Within HSE06, CaPdLiZn (R3m, #160) is found to have a D(E) averaged from about 0.2 eV below to about 0.2 eV above E<sub>F</sub> of 0.398 states/eV per atom and an average electron speed at the Fermi level of 7.532 10⁵ m/s.
Within mBEEF, Sc<sub>3</sub>Pt<sub>2</sub> (P-3m1, #164) is found to have a D(E) averaged from about 0.2 eV below to about 0.2 eV above E<sub>F</sub> of 0.501 states/eV per atom.
SrMgScPt2 (I-4m2) (on the lattice of SrMgTiPt2) was studied in BLYP, where its D(E) averaged from about 0.2 eV below to about 0.2 eV above E<sub>F</sub> equals 0.466 states/eV per atom.
Within r²SCAN, Hf<sub>2</sub>MnFeRu<sub>4</sub> (I4/mmm, #139) (with the lattice vectors of Ta<sub>2</sub>MnFeRu<sub>4</sub>) is found to have a D(E) averaged from about 0.2 eV below to about 0.2 eV above E<sub>F</sub> of 0.526 states/eV per atom, a near-E<sub>F</sub> spin polarization of 63.92 % and a largest atomic spin magnetic moment of 3.660 Bohr magnetons.
Within r²SCAN+SOC, RuIr5 (Cmmm) (+3% biaxial strain in the (001) plane) is found to have a D(E) averaged from about 0.2 eV below to about 0.2 eV above E<sub>F</sub> of 0.916 states/eV per atom.
Within HSE06, TiMo<sub>5</sub> (P-3m1, #164) (remark: doubtful) is found to have a D(E) averaged from about 0.2 eV below to about 0.2 eV above E<sub>F</sub> of 0.427 states/eV per atom.
Ta<sub>3</sub>PtN (Pm-3m, #221) (with the lattice vectors of V<sub>3</sub>PtN) was studied in LDA, where its D(E) averaged from about 0.2 eV below to about 0.2 eV above E<sub>F</sub> equals 0.592 states/eV per atom.
Within HSE06, Ta (Im-3m) (-1.5% biaxial strain in the (111) plane, other dimensions held) is found to have a D(E) averaged from about 0.2 eV below to about 0.2 eV above E<sub>F</sub> of 1.048 states/eV per atom, an average electron speed at the Fermi level of 7.280 10⁵ m/s, a strain energy per atom of 11.60 meV/atom and an average in-plane stress (tensile positive) of -7.288 GPa.